crystal & case & functional & remark & trap depth Ec − Et (2+/0) [eV] & trap level Et − Ev (2+/0) [eV] \\
\hline
self-trapped holes (a peroxide at charge +2) in amorphous InGaZnO4 & on atoms within a few Å of an O site at the top of the valence band, originally bonded to Zn at 1.91 Å, In at 2.04 Å, In at 2.10 Å & r²SCAN & a learned potential made the glass; not checked against measurements, and a related check on crystals missed; one site in one model & 1.37 & 0.02 \\